Simulation summary

w-aluminum nitride, Y–Ti defect pair (Y<sub>Al</sub>–Ti<sub>Al</sub>), charge -1, spin 1, about Cs symmetry, nucleus: Y with 5 N at 2.12 to 2.80 Å, part of the defect, 3.11 Å from the atom with the most spin by DD-PBE0 on HSE06 geometries -> site spin magnetisation (Voronoi-cell integration) 0.057 electrons
monoclinic ZrO2 (space group P21/c), S on O's site, charge -1, spin 1/2, on the O site with 3 Zr at a mean 2.09 Å, about C1 symmetry, nucleus: Zr with 7 O at 2.03 to 2.32 Å, 4.0 Å from the atom with the most spin by DD-PBE0 on HSE06 geometries -> site spin magnetisation (Voronoi-cell integration) 0.027 electrons
diamond (carbon), vacancy–Ge defect pair (V<sub>C</sub>–Ge<sub>C</sub>), charge -1, spin 1/2, about C2h symmetry, nucleus: C with 3 C at 1.50 to 1.53 Å and 1 Ge at 2.02 Å, with the most spin, mean of 4 alike by r²SCAN on HSE06 geometries -> site spin magnetisation (Voronoi-cell integration) 0.181 electrons
4H-silicon carbide, Sc–O defect pair (Sc<sub>Si</sub>–O<sub>C</sub>), 4H polytype, charge 0, spin 1/2, on the hexagonal site of C and the quasi-cubic site of Si, about C1 symmetry, nucleus: Si with 3 C at 1.86 to 1.87 Å, with the most spin by PBEsol on HSE06 geometries -> site spin magnetisation (Voronoi-cell integration) 0.384 electrons
diamond cubic silicon (space group #227), Ti at an interstitial site, charge 0, spin 1, about C3v symmetry, nucleus: Si with 4 Si at 2.33 to 2.41 Å and 1 Ti at 2.47 Å, 2.47 Å from the atom with the most spin, mean of 3 alike by r²SCAN on HSE06 geometries (remark: the ground state is unsure) -> site spin magnetisation (Voronoi-cell integration) 0.035 electrons
alpha-quartz SiO2 (space group P3221), B on Si's site next to S on O's site, charge 0, spin 1/2, about C1 symmetry, nucleus: Si with 3 O at 1.61 Å and 1 S at 2.09 Å, 2.09 Å from the atom with the most spin by DD-PBE0 on HSE06 geometries -> site spin magnetisation (Voronoi-cell integration) 0.010 electrons
monoclinic hafnia, Ta–In defect pair (Ta<sub>Hf</sub>–In<sub>Hf</sub>), charge +1, spin 1/2, about C1 symmetry, nucleus: Hf with 7 O at 2.04 to 2.23 Å, 2.23 Å from the atom with the most spin by hybrid DFT (HSE06) -> site spin magnetisation (Voronoi-cell integration) -0.012 electrons, spin-up minus spin-down p occupation in the atom's PAW sphere -0.001 electrons, d contribution to the site's PAW-sphere spin magnetisation -0.012 electrons
alpha-Al2O3 (space group R-3c), Hf on Al's site next to N on O's site, charge +1, spin 1/2, about C1 symmetry, nucleus: Al with 5 O at 1.81 to 2.04 Å and 1 N at 1.93 Å, 1.93 Å from the atom with the most spin by DD-PBE0 on HSE06 geometries -> site spin magnetisation (Voronoi-cell integration) 0.000 electrons